Simulation summary

Compound & Symmetry & Functional & Remark & Result \\
\hline
tetragonal Ag2TeI4 & No. 87 & PBEsol & - & directional harmonic mean hole mass ⟨1/mh*⟩⁻¹ 1.084 mₑ; arithmetic mean of the Voigt and Reuss shear moduli 7.23 GPa; E_VRH 17.98 GPa; elastic modulus C11 22.59 GPa; elastic modulus C12 3.11 GPa \\
Li2NaAuO & P4/mmm & WC & - & directional harmonic mean hole mass ⟨1/mh*⟩⁻¹ 0.344 mₑ \\
rhombohedral Mg3CdTe3S & No. 160 & LDA & - & directional harmonic mean hole mass ⟨1/mh*⟩⁻¹ 0.368 mₑ; mixing energy relative to Mg3CdTe4 and Mg3CdS4 in the P-43m structure 29.20 meV atom⁻¹ \\
Ga4NPSbAs & I-4 & mBJ & - & directional harmonic mean hole mass ⟨1/mh*⟩⁻¹ 0.346 mₑ \\
triclinic Hg2SiSeS3 & No. 1 & r2SCAN & - & directional harmonic mean hole mass ⟨1/mh*⟩⁻¹ 0.753 mₑ; max. Γ phonon freq. (computed cell) 504.6 1/cm; mixing energy relative to Hg2SiS4 and Hg2SiSe4 in the I-4 structure 1.562 meV atom⁻¹ \\
hexagonal LiCaBi & No. 186 & r2SCAN & - & directional harmonic mean hole mass ⟨1/mh*⟩⁻¹ 0.590 mₑ \\
triclinic InBi2AsTa4O16 & No. 1 & PBEsol & doubtful & directional harmonic mean hole mass ⟨1/mh*⟩⁻¹ 3.396 mₑ \\
monoclinic CsRbIn2Br6 & No. 8 & r2SCAN & doubtful & directional harmonic mean hole mass ⟨1/mh*⟩⁻¹ 1.688 mₑ \\
tetragonal Na2SrSnS4 & No. 121 & PBEsol & - & directional harmonic mean hole mass ⟨1/mh*⟩⁻¹ 0.895 mₑ \\
cubic Mg4SeO3 & No. 221 & PBEsol+D3 & - & directional harmonic mean hole mass ⟨1/mh*⟩⁻¹ 0.613 mₑ; arithmetic mean of the Voigt and Reuss shear moduli 82.91 GPa; E_VRH 198.4 GPa; max. Γ phonon freq. (computed cell) 574.0 1/cm; Poisson's ratio (Voigt–Reuss–Hill average) 0.196; vL (polycrystal) 7.688 km s⁻¹ \\
K2Li2ZrTe4 & C222 & r2SCAN & - & directional harmonic mean hole mass ⟨1/mh*⟩⁻¹ 0.671 mₑ; max. Γ phonon freq. (computed cell) 374.6 1/cm \\
orthorhombic AgZn2AlSe2S2 & No. 42 & optB86b-vdW & doubtful & directional harmonic mean hole mass ⟨1/mh*⟩⁻¹ 0.850 mₑ \\
tetragonal FrNa2AsTe4 & No. 121 & r2SCAN & - & directional harmonic mean hole mass ⟨1/mh*⟩⁻¹ 1.335 mₑ \\
monoclinic AsSeCl & No. 12 & r2SCAN+D3(BJ) & - & directional harmonic mean hole mass ⟨1/mh*⟩⁻¹ 0.756 mₑ; arithmetic mean of the Voigt and Reuss shear moduli 10.23 GPa; E_VRH 26.95 GPa; Poisson's ratio (Voigt–Reuss–Hill average) 0.318 \\
MgHg3S4 & I-42m & WC & doubtful: the gap is so narrow that the bands may be inverted & directional harmonic mean hole mass ⟨1/mh*⟩⁻¹ 0.132 mₑ \\
rhombohedral La2TiInO6 & No. 148 & r2SCAN & doubtful & directional harmonic mean hole mass ⟨1/mh*⟩⁻¹ 5.477 mₑ \\
tetragonal BeCN2 & No. 119 & TPSS & doubtful & directional harmonic mean hole mass ⟨1/mh*⟩⁻¹ 0.766 mₑ \\
orthorhombic ZnGaPO & No. 29 & r2SCAN & - & directional harmonic mean hole mass ⟨1/mh*⟩⁻¹ 1.223 mₑ \\
tetragonal SbTaO4 & No. 88 & PBEsol & - & directional harmonic mean hole mass ⟨1/mh*⟩⁻¹ 1.025 mₑ \\
RbAuSeTe2 & C2/c & r2SCAN & - & directional harmonic mean hole mass ⟨1/mh*⟩⁻¹ 0.631 mₑ \\
orthorhombic Y4GaAs5 & No. 44 & PBEsol & doubtful & directional harmonic mean hole mass ⟨1/mh*⟩⁻¹ 1.017 mₑ \\
monoclinic Rb2Na3LiH6 & No. 5 & r2SCAN+D3(BJ) & - & directional harmonic mean hole mass ⟨1/mh*⟩⁻¹ 1.257 mₑ; max. Γ phonon freq. (computed cell) 1047 1/cm \\
orthorhombic CsCN & No. 59 & r2SCAN+D3(BJ)-ATM & doubtful & directional harmonic mean hole mass ⟨1/mh*⟩⁻¹ 2.281 mₑ \\
rhombohedral CdPbBr6 & No. 148 & r2SCAN & - & directional harmonic mean hole mass ⟨1/mh*⟩⁻¹ 0.624 mₑ \\
monoclinic Ba5MgS6 & No. 12 & PBEsol & - & directional harmonic mean hole mass ⟨1/mh*⟩⁻¹ 0.557 mₑ; arithmetic mean of the Voigt and Reuss shear moduli 23.88 GPa; E_VRH 61.32 GPa; Poisson's ratio (Voigt–Reuss–Hill average) 0.284; vL (polycrystal) 4.311 km s⁻¹ \\
MgCu2SiTe4 & I-42m & OFR2 & - & directional harmonic mean hole mass ⟨1/mh*⟩⁻¹ 0.241 mₑ \\
rhombohedral Ca2CdWO6 & No. 146 & r2SCAN & doubtful: two programs disagree under PBEsol & directional harmonic mean hole mass ⟨1/mh*⟩⁻¹ 2.134 mₑ \\
tetragonal Rb2TaSBr5 & No. 107 & r2SCAN+rVV10 & doubtful & directional harmonic mean hole mass ⟨1/mh*⟩⁻¹ 1.172 mₑ \\
KSnH & P21/m & PBEsol & - & directional harmonic mean hole mass ⟨1/mh*⟩⁻¹ 0.338 mₑ; arithmetic mean of the Voigt and Reuss shear moduli 9.88 GPa; E_VRH 24.61 GPa; Poisson's ratio (Voigt–Reuss–Hill average) 0.245; vL (polycrystal) 2.960 km s⁻¹ \\
cubic CdThF6 & No. 225 & PBEsol & - & directional harmonic mean hole mass ⟨1/mh*⟩⁻¹ 1.020 mₑ; arithmetic mean of the Voigt and Reuss shear moduli 19.62 GPa; E_VRH 53.46 GPa; elastic modulus C11 147.7 GPa; elastic modulus C12 22.96 GPa \\
Al3AsSb2 & P63mc & r2SCAN & - & directional harmonic mean hole mass ⟨1/mh*⟩⁻¹ 0.258 mₑ \\
triclinic CdB2ZrS3O3 & No. 1 & WC & - & directional harmonic mean hole mass ⟨1/mh*⟩⁻¹ 1.706 mₑ \\